formula, space group, system, measured, method, remark, formation energy [eV/atom]
Ba₂Sr₃Nb₄O₁₅, P3m1, -, -, DFT (r2SCAN), -, -3.3
SrIrO₃, P6₃mc, -, -, DFT-PBEsol, -, -1.6
Ca4Au6In2AlGa7, I-42m, -, -, PET-OMat-S (machine-learned potential), -, -0.5
Ta2CrSe6, C2/m, -, -, r²SCAN+rVV10, doubtful: it includes the strain energy of another functional's geometry, -0.8
MgHf2Ti3Ni6, Immm, -, -, DFT-PBEsol, -, -0.4
In2TiF6, C2/m, -, -, DFT-PBEsol, -, -2.7
Ag₂MnSiS₄, I-42m, -, -, WC, doubtful: it includes the strain energy of another functional's geometry, -0.4
Ag₂GeS₃, Imm2, -, "Ag2GeS3 (Cmc21): formation enthalpy = -198 kJ/mol (298 K, EMF)", DFT-PBEsol, -, -0.2
MgCd₃Cu₆Si₂, P3m1, -, -, DFT (r2SCAN), -, -0.1
Sb2AsS2, C2/m, -, -, r²SCAN+D3(BJ), -, -0.3
MoVS3Se, Pm, -, -, rVV10, -, -0.9
Nb₃Ru, Immm, -, -, DFT-PBEsol, -, -0.2
BaAuAgGe₂, I-4m2, -, -, hybrid DFT (HSE06), doubtful: it includes the strain energy of another functional's geometry, -0.4
In₃Al₂PSb₄, R3m, -, -, DFT-PBEsol, -, -0.1
Cs₃RbPt₂Bi₄, Amm2, -, -, DFT-PBEsol, -, -0.4
orthorhombic germanium monosulfide, Pnma, "nanosheet, 1 ML", -, PET-MAD-S 1.6 (machine-learned potential), doubtful: it includes the strain energy of another functional's geometry, -0.2
Ca₄Ga₈SnGe₃, I4/mmm, -, -, DFT (r2SCAN), -, -0.3
NiSn3, P63/m, -, -, DFT (LDA), -, 0.1
CePtIn, P-62m, -, -, DFT (r2SCAN), doubtful: it includes the strain energy of another functional's geometry, -1.0
YIn₂GaAl₃N₇, Cm, -, -, PET-MAD-S 1.6 (machine-learned potential), -, -1.0
Ti₂CSb, R-3m, -, -, DFT-PBEsol, -, -0.7
La₃YBi₂Sb₂, Cmmm, -, -, DFT (r2SCAN), -, -1.4
In8Al, I4/mmm, -, -, PET-MAD-S 1.6 (machine-learned potential), -, 0.1
In5P2AsSb2, Imm2, -, -, PET-OMat-S (machine-learned potential), -, -0.2
hexagonal gallium(III) sulfide, -, -, Ga2S3 (Cc): formation enthalpy = -122.8 kcal/mol (298 K), MACE-MPA-0 (machine-learned potential), -, -0.7
WMo₂STe₄Se, Cm, -, -, r²SCAN+rVV10, -, -0.4
Nb₄CoPtAl₆, P-3m1, -, -, DFT (r2SCAN), -, -0.6
HfTiFeIr, F-43m, -, -, OFR2, doubtful: it includes the strain energy of another functional's geometry, -0.7
Al₄Si₂SeS, I-4, -, -, MS2, -, -0.4
Ti₃Ir₂RhIn₃, P-62m, -, -, DFT-PBEsol, -, -0.5
HfZrTaTeSe₅, Cm, -, -, rVV10, -, -1.0
vanadium dioxide(R), -, -, formation enthalpy = -713 kJ/mol (tetragonal), hybrid DFT (HSE06), doubtful: it includes the strain energy of another functional's geometry, -2.5